Experimentally, unstrained GaP (zincblende, F-43m) has an electronic permittivity of 9.07 (300 K) and a refractive index of 3.32 (at 299792 nm, at 1 THz).
Task: estimate the GGA-PBE result for zinc-blende gallium phosphide (space group F-43m, cubic) ((001) in-plane biaxial strain of -3%, no out-of-plane cell relaxation).
Answer: lowest optical phonon frequency at Γ (imaginary shown as negative) 369.5 cm⁻¹, ⟨ε∞⟩ 10.20 and static refractive index n(0) averaged over directions 3.193

Task: estimate the AM05 result for half-Heusler MgCuSb (-1.5% (001) biaxial strain).
Answer: lowest optical phonon frequency at Γ (imaginary shown as negative) 169.0 cm⁻¹

Task: estimate the DFT-LDA result for KCu4In6 (space group P-6m2).
Answer: lowest optical phonon frequency at Γ (imaginary shown as negative) 50.79 cm⁻¹

Q: What does GGA-PBEsol give for the scandium gallium aluminum nitride Sc2GaAlN4 (space group P4/mmm, tetragonal) (remark: doubtful)?
A: The lowest optical phonon frequency at Γ (imaginary shown as negative) is 115.3 cm⁻¹, the ⟨ε∞⟩ is 11.63 and the static refractive index n(0) averaged over directions is 3.410.

When In2O3 (Ia-3) is measured, the electronic permittivity is 3.95 and the refractive index is 1.95 (at 1250 nm).
Q: What does r²SCAN give for corundum-type indium oxide (space group R-3c, rhombohedral)?
A: The lowest optical phonon frequency at Γ (imaginary shown as negative) is 127.7 cm⁻¹, the ⟨ε∞⟩ is 4.472 and the static refractive index n(0) averaged over directions is 2.115.

Q: What does PET-OMAD-S (machine-learned potential) give for a two-dimensional (2D) nanosheet of SnSb2S2Te2?
A: The lowest optical phonon frequency at Γ (imaginary shown as negative) is 24.60 cm⁻¹.

Q: What does SevenNet-0+D3(BJ) (machine-learned potential) give for the magnesium cadmium zinc oxide MgCd2ZnO4 (space group P3m1, trigonal)?
A: The lowest optical phonon frequency at Γ (imaginary shown as negative) is 40.93 cm⁻¹.

Task: estimate the GGA-PBEsol result for pyrochlore ytterbium titanate (+4.5% (001) biaxial strain).
Answer: lowest optical phonon frequency at Γ (imaginary shown as negative) -135.8 cm⁻¹, ⟨ε∞⟩ 6.132, static refractive index n(0) averaged over directions 2.476 and optical birefringence (extraordinary minus ordinary) -0.055

Task: estimate the PET-OMat-S (machine-learned potential) result for a two-dimensional (2D) nanosheet of germanium selenide (+1.5% in-plane biaxial strain).
Answer: lowest optical phonon frequency at Γ (imaginary shown as negative) 69.04 cm⁻¹

Q: What does SevenNet-0 (machine-learned potential) give for LuTaO4 (space group Cmmm)?
A: The lowest optical phonon frequency at Γ (imaginary shown as negative) is -29.88 cm⁻¹.

Q: What does GGA-PBEsol give for HfZr2SiO8 (space group C2/m, monoclinic) (uniaxial strain ε = -1% along [100])?
A: The lowest optical phonon frequency at Γ (imaginary shown as negative) is 28.43 cm⁻¹, the ⟨ε∞⟩ is 4.842 and the static refractive index n(0) averaged over directions is 2.200.

Q: What does EAM (force field) give for intermetallic Fe2CoPt (space group Pmm2, orthorhombic) (remark: doubtful: it relaxed to a cell whose proportions differ from the given one's by over 8%)?
A: The lowest optical phonon frequency at Γ (imaginary shown as negative) is 82.82 cm⁻¹.

Task: estimate the DFT-LDA result for tantalum arsenide (space group I41md, tetragonal) (-2.25% (001) biaxial strain).
Answer: lowest optical phonon frequency at Γ (imaginary shown as negative) 129.1 cm⁻¹

Task: estimate the PET-OMat-S (machine-learned potential) result for the palladium nickel germanide Pd4Ni2Ge3 (space group Amm2, orthorhombic).
Answer: lowest optical phonon frequency at Γ (imaginary shown as negative) 54.52 cm⁻¹

Task: estimate the DFT-LDA result for GeS (space group R3m) (-3% biaxial strain in the (0001) plane).
Answer: lowest optical phonon frequency at Γ (imaginary shown as negative) 139.8 cm⁻¹

Q: What does GGA-PBEsol give for intermetallic Cu2AuSn (space group F-43m, cubic)?
A: The lowest optical phonon frequency at Γ (imaginary shown as negative) is 95.30 cm⁻¹.

Q: What does PET-MAD-S 1.6 (machine-learned potential) give for the gold aluminum telluride AuAlTe2 (space group R-3m, rhombohedral)?
A: The lowest optical phonon frequency at Γ (imaginary shown as negative) is 35.12 cm⁻¹.

Q: What does PET-MAD-S 1.6 (machine-learned potential) give for rutile tin dioxide ((001) in-plane biaxial strain of +1.5%, no out-of-plane cell relaxation)?
A: The lowest optical phonon frequency at Γ (imaginary shown as negative) is 120.8 cm⁻¹.

Task: estimate the AM05 result for the vanadium cobalt silicide VCoSi (space group F-43m, cubic) (uniaxial strain ε = +3% along [001]).
Answer: lowest optical phonon frequency at Γ (imaginary shown as negative) 293.2 cm⁻¹

Task: estimate the r²SCAN result for a sheet of Hf2ZrS2Se4 (+1.5% uniaxial strain in its plane, at right angles to a shortest lattice vector).
Answer: lowest optical phonon frequency at Γ (imaginary shown as negative) 53.54 cm⁻¹

Q: What does GFN1-xTB (tight binding) give for Al5PAs4 (space group R3m, rhombohedral)?
A: The lowest optical phonon frequency at Γ (imaginary shown as negative) is 39.25 cm⁻¹.

Q: What does GGA-PBE give for the rubidium potassium gold oxide Rb3K3Au2O2 (space group P-4m2, tetragonal)?
A: The lowest optical phonon frequency at Γ (imaginary shown as negative) is 25.66 cm⁻¹.

Q: What does GGA-PBEsol give for Pb2SSe (space group P2/m, monoclinic) (+2% (010) biaxial strain)?
A: The lowest optical phonon frequency at Γ (imaginary shown as negative) is -29.91 cm⁻¹.

Task: estimate the GGA-PBE result for MgCu2-type ScAl2.
Answer: lowest optical phonon frequency at Γ (imaginary shown as negative) 158.3 cm⁻¹